HSE06 on r²SCAN+rVV10 geometries gives a free-standing (101) film of 6 cation layers cut from polar orthorhombic (Pca21) HfO2 (polar axis c, with 3 H2O taken up on each face and 1 × (H⁺ taken off on the positive face and H⁺ added on the negative face) per 36 Å² cell) (remark: this method missed its lab check; sensitive to the arrangement of H; the k-mesh can miss a band edge) an ionisation energy from the bulk band edge (polarisation's positive face) of 6.12 eV and an ionisation potential from the bulk valence band maximum at the negatively polarised face of 6.25 eV. one-shot HSE06 on r²SCAN+rVV10 orbitals and geometries gives a vacuum-separated ZrO2 (101) slab containing 8 cation planes and constructed from the non-centrosymmetric orthorhombic structure (space group Pca2_1) (polar axis c, 1×2 cell, with 1 × (OH⁻ added on the positive face and H⁺ added on the negative face) per 74 Å² cell) (remark: not checked against measurements; sensitive to the arrangement of H; the k-mesh can miss a band edge) an ionisation energy of the positively polarised face of 6.20 eV, an ionisation energy I of the surface with negative bound charge of 7.03 eV, an electron affinity of the positive polar surface of 1.86 eV, an electron affinity (negative polarization face) of 2.69 eV and a calculated band gap (counting any surface states) of 4.3 eV. HSE06 on r²SCAN+rVV10 geometries gives a free-standing (110)-cut membrane of rutile-structured TiO2 (P42/mnm) comprising 4 cationic layers (2×1 cell, with 1 H2O taken up on each face per 38 Å² cell) (remark: this method missed its lab check; sensitive to the arrangement of H; the k-mesh can miss a band edge) a bulk-referenced ionization potential (average of the two surfaces) of 7.08 eV. one-shot HSE06 on r²SCAN+rVV10 orbitals and geometries gives the 6-cation-layer free-standing (10-10) slab of hexagonal wurtzite GaN (P63mc) (at +2% biaxial strain, bare) (remark: this method missed its lab check; the k-mesh can miss a band edge) a bulk-referenced ionization potential (average of the two surfaces) of 6.47 eV. one-shot HSE06 on r²SCAN+rVV10 orbitals and geometries predicts that a free-standing (110) film of 8 cation layers cut from polar orthorhombic (Pca21) Hf0.5Zr0.5O2 (polar axis c, Hf and Zr in alternate planes, with 2 H2O taken up on each face per 37 Å² cell) (remark: this method missed its lab check; sensitive to the arrangement of H; the k-mesh can miss a band edge) has an E_vac − E_VBM(bulk) on the side with the higher vacuum level of 7.56 eV and a depth of the bulk valence band maximum below the lower of the two surface vacuum levels of 7.44 eV. r²SCAN+rVV10 gives a free-standing HfO2 slab (parent phase: tetragonal P42/nmc, orientation: (101), cation layers: 6) (indexed on a 3.6 × 3.6 × 5.2 Å cell, bare, doped with 2 Al for Hf and 1 O vacancy per 45 Å² cell, dopants in the middle layers) (remark: not checked against measurements; the doped film is only metastable; the k-mesh can miss a band edge) a higher of the two faces' vacuum levels minus the valence band edge energy of 7.07 eV, an IE (lower-E_vac face) of 6.97 eV, an EA (higher-vacuum-level surface) of 3.00 eV, an electron affinity of the surface with the lower vacuum level of 2.91 eV and a calculated band gap (counting any surface states) of 4.1 eV. one-shot HSE06 on r²SCAN+rVV10 orbitals and geometries gives a substrate-free film of 8 cation planes cut parallel to (100) from a halite-type MgO crystal (Fm-3m) (2×2 cell, with 4 HF taken up on each face per 35 Å² cell) (remark: this method missed its lab check; it may have no barrier to the lower form; sensitive to the arrangement of H; only metastable; the k-mesh can miss a band edge) an E_vac − E_VBM(bulk) on the side with the higher vacuum level of 9.50 eV and a depth of the bulk valence band maximum below the lower of the two surface vacuum levels of 7.13 eV. one-shot HSE06 on r²SCAN+rVV10 orbitals and geometries predicts that the 6-cation-layer free-standing (10-10) slab of hexagonal wurtzite ZnO (P63mc) (2×1 cell, with 2 H2O taken up on each face per 34 Å² cell) (remark: this method missed its lab check; sensitive to the arrangement of H; the k-mesh can miss a band edge) has a bulk-referenced ionization potential (average of the two surfaces) of 6.83 eV. one-shot HSE06 on r²SCAN+rVV10 orbitals and geometries predicts that a free-standing (10-10) film of 2 cation layers cut from hexagonal (P-3m1) La2O3 (indexed on a 3.9 × 3.9 × 6.1 Å cell, bare) (remark: not checked against measurements; it may have no barrier to the lower form; only metastable; the k-mesh can miss a band edge) has a mean ionization potential (IP) of the top and bottom surfaces of 6.05 eV, a χ (mean of both faces) of 1.86 eV and a calculated band gap (counting any surface states) of 4.2 eV. r²SCAN+rVV10 gives C2/m β-Ga2O3 as a free-standing (-201) film of 6 cation layers (indexed on a 12.2 × 3.0 × 5.8 Å cell, 2×1 cell, with 4 H2O taken up on each face per 45 Å² cell) (remark: not checked against measurements; some molecules are loosely bound and turn easily; sensitive to the arrangement of H; the k-mesh can miss a band edge) a mean ionization potential (IP) of the top and bottom surfaces of 7.13 eV, a χ (mean of both faces) of 3.81 eV and a calculated band gap (counting any surface states) of 3.3 eV. r²SCAN+rVV10 gives a vacuum-separated Hf0.5Zr0.5O2 (001) slab containing 6 cation planes and constructed from the non-centrosymmetric orthorhombic structure (space group Pca2_1) (polar axis c, Hf and Zr in alternate planes, 1×2 cell, with 2 × (OH⁻ added on the positive face and H⁺ added on the negative face), doped with 1 Ge for Hf per 53 Å² cell, dopants in the middle layers) (remark: not checked against measurements; sensitive to the arrangement of H; the k-mesh can miss a band edge) an ionisation energy of the positively polarised face of 6.93 eV, an ionisation energy I of the surface with negative bound charge of 5.49 eV, an electron affinity of the positive polar surface of 3.16 eV, an electron affinity (negative polarization face) of 1.72 eV and a calculated band gap (counting any surface states) of 3.8 eV.